DFT results

formula  space group  functional  result
Na$_3$TlRh$_2$O$_6$  C2/m  r2SCAN shifted to the HSE06 gap  n(0) 2.33; electronic dielectric constant 5.41; n at 589 nm 2.48; long-wavelength Δn 0.388; optical anisotropy Δn (589 nm) 0.503; V$_d$ 9.9
Cs$_2$NiIrO$_6$  P-3m1  r2SCAN+U shifted to the HSE06 gap  n(0) 2.27; electronic dielectric constant 5.15; n at 589 nm 2.62; long-wavelength Δn 0.537; optical anisotropy Δn (589 nm) 0.775; optical absorption edge at 1 μm⁻¹ (direct transitions only) 2.23 eV
Ca$_5$VN$_5$  Pbcm  r2SCAN shifted to the HSE06 gap  n(0) 2.39; electronic dielectric constant 5.71; n at 589 nm 2.57; long-wavelength Δn 0.040; optical anisotropy Δn (589 nm) 0.042; V$_d$ 9.3
Ba$_2$YGaS$_5$  P-1  r2SCAN+rVV10 shifted to the HSE06 gap  n(0) 2.25; electronic dielectric constant 5.05; n at 589 nm 2.34; long-wavelength Δn 0.047; optical anisotropy Δn (589 nm) 0.053; V$_d$ 18
PrTbO$_2$Br$_2$  P4mm  r2SCAN+rVV10 shifted to the HSE06 gap  n(0) 2.04; electronic dielectric constant 4.16; n at 589 nm 2.08; long-wavelength Δn 0.072; optical anisotropy Δn (589 nm) 0.075; V$_d$ 35
Ba$_3$Al$_2$P$_4$  Pnma  r2SCAN+rVV10 shifted to the HSE06 gap  n(0) 2.80; electronic dielectric constant 7.82; n at 589 nm 3.24; long-wavelength Δn 0.080; optical anisotropy Δn (589 nm) 0.133; optical absorption edge at 1 μm⁻¹ (direct transitions only) 2.14 eV
Be$_2$PtBr$_8$  C2/m  r2SCAN+rVV10 shifted to the HSE06 gap  n(0) 2.43; electronic dielectric constant 5.91; n at 589 nm 3.03; long-wavelength Δn 0.253; optical anisotropy Δn (589 nm) 0.453; optical absorption edge at 1 μm⁻¹ (direct transitions only) 2.35 eV
ordered InBr$_{0.5}$Cl$_{0.5}$  Amm2  r2SCAN+rVV10 shifted to the HSE06 gap  n(0) 2.63; electronic dielectric constant 6.93; n at 589 nm 3.04; long-wavelength Δn 0.314; optical anisotropy Δn (589 nm) 0.653; optical absorption edge at 1 μm⁻¹ (direct transitions only) 1.85 eV
C$_6$H$_{14}$ClNO$_5$  P2$_1$  r2SCAN+rVV10 shifted to the HSE06 gap  n(0) 1.59; electronic dielectric constant 2.52; n at 589 nm 1.60; long-wavelength Δn 0.015; optical anisotropy Δn (589 nm) 0.015; V$_d$ 71
Na6Si2Se7  C2/c  r2SCAN+rVV10 shifted to the HSE06 gap  n(0) 2.13; electronic dielectric constant 4.52; n at 589 nm 2.23; long-wavelength Δn 0.014; optical anisotropy Δn (589 nm) 0.016; V$_d$ 15
C$_{17}$H$_{16}$N$_2$O$_3$  P-1  r2SCAN+rVV10 shifted to the HSE06 gap  n(0) 1.82; electronic dielectric constant 3.30; n at 589 nm 1.92; long-wavelength Δn 0.318; optical anisotropy Δn (589 nm) 0.514; optical absorption edge at 1 μm⁻¹ (direct transitions only) 2.08 eV
AgCdInF$_6$  P4$_2$nm  r2SCAN shifted to the HSE06 gap  n(0) 1.54; electronic dielectric constant 2.36; n at 589 nm 1.55; long-wavelength Δn 0.018; optical anisotropy Δn (589 nm) 0.018; V$_d$ 44